DFT results

Compound & Space group & Functional & Remark & Result \\
\hline
Ti₂TaMn₃Ge₃ & Amm2, no. 38 & PBEsol & the magnetic order is undecided & largest local moment 0.47 Bohr magnetons; magnetisation μ0M 0.01 T; absolute value of the spin polarization at EF 1 %; ferromagnetic stabilization energy relative to the lowest competing magnetic order 0.0 meV per magnetic atom \\
TaSiN₃ & Pca2₁, no. 29 & r2SCAN & - & ρ 7.96 g/cm³; energy above the convex hull of competing phases 193 meV/atom; cohesive energy Ec 6.48 eV atom⁻¹ \\